{"formula": "MoO2(acac)2 adsorbed on Mo(110) precovered with 1.1 acac per nm²", "case": "1.75 nm² cell, acac: acetylacetonate", "xc": "rev-vdW-DF2", "remark": "the program warned about an electronic state; the search may have missed a lower arrangement of the layer", "net Bader charge of the adsorbate [e]": -3.23, "change in work function due to adsorption [eV]": -0.69, "highest unscaled harmonic adsorbate frequency ω_max [cm⁻¹]": 3108}
{"formula": "interstitial Ga in amorphous Ga2O3", "case": "q = +1, average of the lowest-energy sites of the cells", "xc": "DFT-r2SCAN", "remark": "this method missed its lab check; a learned potential made the glass; charge or spin leaves the guest in some cells", "shortest interatomic distance from Ga [Å]": 1.90}
{"formula": "Si(110) with every atop Si site capped by one H atom", "case": "ordered monolayer of the alkyne C10H18 (Si-H* + R-C≡CH → Si-CH=CHR*, R = octyl), 4.79 molecules per square nanometre, with 2 in the computational cell", "xc": "BEEF-vdW on rev-vdW-DF2 geometries", "remark": "not checked against measurements", "average reaction energy per adsorbate (uncoated surface and gas as reference, negative = favourable) [eV]": -2.34}
{"formula": "first transition state in the aqueous cleavage of the Si-Si bond of SiH(OH)-Si on an edge of a ten-atom cage cut from silicon and capped with H, as on a (100) face (a cluster model of silicon) by F⁻ with NH4⁺", "case": "3 further explicit waters, etchant at 1 mol/L, its parts already together, associative path; at this point: Si-F forms", "xc": "B3LYP-D4/C-PCM", "distance between the central Si and the leaving Si [Å]": 2.341, "magnitude of the imaginary wavenumber [cm⁻¹]": 84, "silicon–fluorine separation along the forming bond [Å]": 2.317, "angle between the forming bond and the leaving-group bond [deg]": 82}
{"formula": "amorphous HfO2 bearing 6.7 fluorine atoms per square nanometer", "case": "Cl atom (in Cl5Si2; bonded to Si, and to Hf of the surface) of reacted Si2Cl6 (split into Cl5FSi2 (with F from the slab, on Hf) and Cl (on Hf)), at a coverage of 0.84/nm²", "xc": "r²SCAN on r²SCAN+rVV10 geometries", "remark": "one small patch, and a learned potential made the glass; the surface is metastable, as it has a lower form; other products may be lower", "ground-state q_Bader(Cl) [e]": -0.73, "Bader charge of Cl with the core hole (hole charge included) [e]": 0.00, "increase in the adsorbate's Bader electron population with the core hole (an overestimate of the charge transfer)": 0.11}
{"formula": "Zn2SnO4 (P4122) with Ce on 25% of the Sn sites (3.1×10²¹ cm⁻³)", "case": "periodic array of neutral dopants, at the undoped r2SCAN lattice, no spin-orbit coupling", "xc": "LAK on r²SCAN geometries", "remark": "not checked against measurements", "energy shift upon doping of the lowest component of the split valence band maximum [eV]": -0.065, "SW of the lowest VBM sublevel [%]": 40, "Ev(doped) − Ev(undoped) for the second-lowest sublevel of the split edge [eV]": -0.004, "spectral weight in the next-to-lowest level arising from valence band edge splitting [%]": 18, "doping-induced shift of the third-lowest level into which the valence band edge splits [eV]": 0.078, "spectral weight of the third-lowest split valence-band-edge level [%]": 35}
{"formula": "2H-AlN", "case": "Sb substituting for N, charge +3, spin 3/2, about C3v symmetry, nucleus: N with 4 Al at 1.87 to 1.93 Å, 2.93 Å from the atom with the most spin, mean of 3 alike", "xc": "PBEsol on HSE06 geometries", "remark": "the ground state is unsure", "a_iso(¹⁴N) [MHz]": 5.28, "¹⁴N dipolar HFCC A_dip (A∥ = A_iso + 2A_dip) [MHz]": 2.30, "CQ(¹⁴N) [MHz]": -0.47, "∫(ρ↑ − ρ↓) dV over the atom's Voronoi cell [electrons]": 0.139}
{"formula": "free-standing (10-10)-cut membrane of corundum-structured Ga2O3 (R-3c) comprising 10 cationic layers", "case": "clean slab, indexed to a 5.0 × 5.0 × 13.4 Å bulk cell", "xc": "PBEsol on r²SCAN+rVV10 geometries", "remark": "not checked against measurements", "surface energy (mean of both faces) [J/m2]": 1.6, "relative energy referenced to the β (C2/m) bulk phase [meV per cation]": 359.4, "energy of the parent crystal relative to bulk β (C2/m) [meV per cation]": 24.7, "absolute electrostatic potential energy difference between the vacuum regions on either side of the slab [eV]": 0.00}
{"formula": "diamond-cubic Ge", "sg": "Fd-3m, no. 227", "case": "substitutional Pt impurity, most stable geometry for each charge state", "xc": "DD-r²SCAN", "remark": "the spin is unsure", "(+1/0) CTL above the VBM [eV]": 0.11, "pressure coefficient of ε(+1/0) − EV [meV/GPa]": -6, "pressure dependence of the (+1/0) level depth below EC, d(EC − ET)/dP [meV/GPa]": 54, "experimental value": "Ge (Fd-3m): defect level below the conduction band = 0.17 eV (for Pt, electron trap, donor assignment questioned, DLTS)"}
{"formula": "inward diffusion of N at the Si/Ti-terminated TiSi(210) surface", "case": "axes b < c < a, the most weakly bound atom of an adsorbed layer of 5.1 N atoms/nm² (5 per cell), with the others left on the surface, from its most stable site up to 2.15 Å deep to that 2.15 to 4.3 Å deep", "xc": "RPBE on rescaled rev-vdW-DF2 geometries", "remark": "not checked against measurements", "overall activation barrier Ea (not ZPE-corrected) [eV]": 1.62}
{"formula": "Sc–N bond cleavage in Sc(OH)2(H2O)-NHSc(OH)2(H2O) (a cluster model of ScN) by H3PO4 in aqueous solution", "case": "3 additional explicit H₂O, etchant at 1 mol L⁻¹, path starting with binding of the new group at the metal center", "xc": "r²SCAN-D4/SMD//B3LYP-D4", "remark": "this method missed its lab check; the change with temperature is unreliable; the metal has fewer neighbors than in many solids, so may react far more easily than its film; the metal may hold too few waters; ωB97M-V's barriers on metals are below measured ones; forms with a further bridge, which can be much lower, were left out", "log₁₀(k_TST/s⁻¹) per bond (80 °C, [etchant] = 1 M)": 4.2, "log₁₀(k_TST/s⁻¹) per bond (160 °C, [etchant] = 1 M)": 5.8}
{"formula": "V_Al near the interface of coherently strained Al0.5Ga0.5N on GaN(0001)", "case": "3.5 Å into the Al0.5Ga0.5N from interface 2, the N face, (000-1), of GaN against Al0.5Ga0.5N, at a site bonded to 4 N, Fermi level at the VBM of GaN, against fcc Al", "xc": "DFT-HSE06", "remark": "one site in one model; the defect moves or rebonds away from this site; a hybrid's energy for a metal is a doubtful reference; not checked against measurements", "formation energy for a defect charge of +2 [eV]": 8.52}
{"formula": "cubic Y2O3", "case": "complex of Al substituting for Y and Al substituting for Y, charge -1, spin 1/2, on the Y site with 6 O at a mean 2.28 Å and the Y site with 6 O at a mean 2.28 Å, about C1 symmetry, nucleus: Al with 4 O at 1.82 to 1.86 Å, part of the defect, 3.26 Å from the atom with the most spin", "xc": "DFT-HSE06", "aluminum-27 nuclear quadrupole coupling eQV_zz/h [MHz]": 14.0, "EFG asymmetry (Vxx − Vyy)/Vzz": 0.75, "∫(ρ↑ − ρ↓) dV over the atom's Voronoi cell [electrons]": 0.007, "net s-electron spin within the atom's projector augmented-wave sphere [electrons]": 0.003, "p-orbital spin population in the atom's PAW sphere [electrons]": 0.001}
{"formula": "aqueous conversion of [Hg(C2H3N3)2(H2O)3]²⁺ (square pyramidal, singlet, ligand bound by 2 ring N, protonated at ring N ×2) to [Hg(C2H3N3)2(H2O)2]²⁺ (seesaw, singlet, ligand bound by 2 ring N, protonated at ring N ×2)", "case": "balanced by liquid water; ligand, in any protonation state: 1,2,4-triazole", "xc": "ωB97M-V/SMD//B3LYP-D4 with 12 explicit outer waters and a learned potential's vibrations", "remark": "not checked against measurements; unsure by about 10 kJ/mol", "Gibbs energy change under standard-state conditions at 25 °C [kJ/mol]": 6.0}
{"formula": "gaseous As(SH)2", "case": "name: bis(sulfanyl)arsenic", "xc": "binary-encounter-Bethe (BEB) theory on G0W0 levels//ωB97X-D3(BJ)", "remark": "not checked against measurements", "total ionization cross section at an incident electron energy of 8 eV [Å²]": 0.0514, "total ionization cross section at an incident electron energy of 10 eV [Å²]": 0.436, "total ionization cross section at an incident electron energy of 12 eV [Å²]": 1.47, "total ionization cross section at an incident electron energy of 15 eV [Å²]": 3.60, "total ionization cross section at an incident electron energy of 20 eV [Å²]": 6.84, "total ionization cross section at an incident electron energy of 30 eV [Å²]": 10.7}
{"formula": "gaseous Ru(SiF3)F4", "xc": "ωB97X-D3(BJ)", "remark": "a species has a lower, rearranged form", "permanent electric dipole moment (μ) [D]": 0.63}
{"formula": "As substituting for Ga near the interface of Al2O3 on In0.5Ga0.5As(110)", "case": "depth 9.1 Å in In0.5Ga0.5As from interface 2, the lower (110) In0.5Ga0.5As face in contact with Al2O3, bonded to 4 As", "xc": "DFT-HSE06", "remark": "one site in one model; shallow levels aren't counted", "thermodynamically stable charge state for EF at the In0.5Ga0.5As valence band maximum [e]": 2, "stable charge q at the In0.5Ga0.5As conduction-band edge Fermi level position [e]": 1}
{"formula": "C", "sg": "Fd-3m, no. 227", "case": "Sn–vacancy pair, charge +1, spin 1/2, about C2h symmetry, nucleus: C with 4 C at 1.54 to 1.56 Å, 4.49 Å from the atom with the most spin, mean of 4 alike", "xc": "PBEsol on HSE06 geometries", "remark": "not a gapped ground state in this method", "isotropic ¹³C hyperfine coupling constant [MHz]": 3.84, "¹³C anisotropic hyperfine parameter b (A∥ = a + 2b) [MHz]": 0.88, "∫(ρ↑ − ρ↓) dV over the atom's Voronoi cell [electrons]": 0.006}
{"formula": "hafnon (HfSiO4)", "case": "interstitial Ag, in the lowest-energy configuration along its migration path", "xc": "DFT-r2SCAN", "remark": "a rival form or path lies close; not checked against measurements", "defect relaxation volume for q = 0 [Å3]": 14.8}
{"formula": "NH3* → NH2* + H* on Ru(0001) with 1.3 1,5-cyclooctadiene molecules per nm² preadsorbed", "case": "1.59 nm² cell, cod: 1,5-cyclooctadiene", "xc": "optB88-vdW//rev-vdW-DF2", "remark": "not checked against measurements", "surface reaction energy ΔE, each adsorbate in its own cell [eV]": -0.20}
{"formula": "the aqueous cleavage of the In-N bond of In(OH)2(H2O)-NH2 (a cluster model of InN) by H3PO4", "case": "3 further explicit waters, etchant at 1 mol/L, a path on which the metal first binds the new group", "xc": "ωB97M-V/SMD//B3LYP-D4", "remark": "this method missed its lab check; the change with temperature is unreliable; the metal has fewer neighbors than in many solids, so may react far more easily than its film; the metal may hold too few waters; ωB97M-V's barriers on metals are below measured ones", "Gibbs energy of activation at 80 °C taken as the largest increase from the reactants or any preceding minimum [kJ/mol]": 54.3, "log₁₀(k_TST/s⁻¹) per bond (80 °C, [etchant] = 1 M)": 4.8, "Gibbs energy of activation at 160 °C taken as the largest increase from the reactants or any preceding minimum [kJ/mol]": 53.4, "log₁₀(k_TST/s⁻¹) per bond (160 °C, [etchant] = 1 M)": 6.5}
{"formula": "one Br atom on free-standing graphene with a divacancy whose 4 rim atoms are replaced by N and O in turn", "xc": "rev-vdW-DF2 on r²SCAN+rVV10 geometries", "remark": "barely checked against measurements", "binding energy Eb at the lowest-energy site (with respect to the isolated atom, positive for binding) [eV]": 1.15, "deepest-site energy with respect to half a Br2 molecule [eV]": 0.09, "ΔE vs a pristine-sheet adatom (deepest site) [eV]": -0.28}
{"formula": "non-crystalline In–Ga–Zn oxide with [In]:[Ga]:[Zn] = 1:1:2", "case": "In atom (bonded to 5 O; to 6 O without the defect; 3.21 Å from the defect) at interstitial H (charge +1; as a hydroxyl; nearest metals Zn at 2.4 Å, Zn at 2.4 Å, Zn at 2.5 Å, In at 2.7 Å and Zn at 2.8 Å)", "xc": "HSE06 on r²SCAN geometries", "remark": "such values missed their lab check, which had only other elements; a learned potential made the glass; includes a lasting rearrangement of the glass", "nuclear quadrupole interaction constant C_Q(¹¹⁵In) [MHz]": 138}
{"formula": "O vacancy decorated with NH near the interface of amorphous HfO2 on amorphous InGaZn4O7", "case": "d_int = 0.2 Å (in a-HfO2, from interface #1)", "xc": "DFT-HSE06", "remark": "one site in one model; shallow levels aren't counted; the passivant doesn't stay bonded at the defect; the defect moves or rebonds away from this site; a nearby site is lower; a lower state of another sort isn't counted; includes a wider rearrangement of the stack; a more oxidized form may be more stable; its depth differs with its charge", "lowest-formation-energy charge state with the Fermi level at the valence band edge of amorphous InGaZn4O7 [e]": 6}
{"formula": "NbC", "sg": "Fm-3m, no. 225", "case": "Pd_i diffusion", "xc": "DFT-r2SCAN", "Bader charge of Pd in the lowest-energy configuration [e]": -0.85, "local magnetic moment on Pd in the most stable configuration [μ_B]": 0, "defect relaxation volume in the ground state [Å3]": 19.8, "shortest Pd–C interatomic distance in the most stable configuration [Å]": 2.13, "shortest Pd–Nb interatomic distance in the most stable configuration [Å]": 2.47}
{"formula": "gaseous SbF5", "case": "name: antimony pentafluoride", "xc": "binary-encounter-Bethe (BEB) theory on G0W0 levels//ωB97X-D3(BJ)", "remark": "not checked against measurements", "total ionization cross section at an incident electron energy of 500 eV [Å²]": 5.34, "total ionization cross section at an incident electron energy of 1000 eV [Å²]": 3.41}
{"formula": "perovskite BaTiO3 with 4 Sn for Ti in 8 formula units", "case": "one quasi-random cell, stress-free, space group Cc, pseudocubic axes a ≤ b ≤ c", "xc": "DFT (LDA)", "remark": "the same calculation in r2SCAN+rVV10 missed its lab check; the cell is polar, so this may be a frozen ferroelectric's response", "soft-mode dielectric strength normalised to the sum over all polar phonons (E ∥ b)": 0.14, "proportion of the ionic dielectric response along c arising from the soft phonon": 0.14}
{"formula": "the gas-phase protolysis Cu(dmap)2 + H2O2 → Cu(dmap)(OOH) + Hdmap", "case": "Hdmap: 1-dimethylamino-2-propanol, dmap: 1-dimethylamino-2-propoxide", "xc": "PW6B95-D3(BJ)//ωB97X-D3(BJ)", "remark": "the same calculation in ωB97M-V missed its lab check on transition metals' reaction enthalpies", "enthalpy of reaction at 298 K [kJ/mol]": 61.6}
{"formula": "gas-phase dissociation Ni(OH)(dmap) → Ni(OH) + dmap", "case": "dmap: 1-dimethylamino-2-propoxo", "xc": "B2GP-PLYP-D3(BJ)//ωB97X-D3(BJ)", "remark": "not checked against measurements; spin-contaminated; an electronic state is unsure", "bond dissociation energy at 0 K [eV]": 5.05}
{"formula": "Si0.5Ge0.5(100) with OH and H coadsorbed at the Si and Ge sites, respectively, of every dimer, on alternate sides of the row", "case": "C atom (in C2H6Al; bonded to 3 H and Al; one of 2 alike) of the adsorbed product of the step O-H* + AlMe3 → O-AlMe2* + CH4, at a coverage of 0.82/nm²", "xc": "r²SCAN on r²SCAN+rVV10 geometries", "remark": "one random arrangement of the alloy; the product may have lower forms", "ground-state q_Bader(C) [e]": -0.78, "Bader charge of C with the core hole (hole charge included) [e]": -1.39, "increase in the adsorbate's Bader electron population with the core hole (an overestimate of the charge transfer)": 0.11, "initial-state C 1s CLS range over like atoms (max − min) [eV]": 0.13}
{"formula": "the gas-phase dissociative ionization e⁻ + CrO2(OH)(OiPr) → CrO(OH)(OiPr) + O⁺ + 2 e⁻", "xc": "B2GP-PLYP-D3(BJ)//ωB97X-D3(BJ)", "remark": "not checked against measurements; the double hybrid and the other functionals disagree; spin-contaminated", "0 K thermochemical threshold energy [eV]": 19.83}
{"formula": "gas-phase silylation Pt(MeCp)(CH3)3 + SiHCl3 → Pt(SiCl3)(MeCp)(CH3)2 + CH4", "xc": "PBE0-D3(BJ)//ωB97X-D3(BJ)", "remark": "not checked against measurements", "enthalpy of reaction at 298 K [kJ/mol]": -159.5}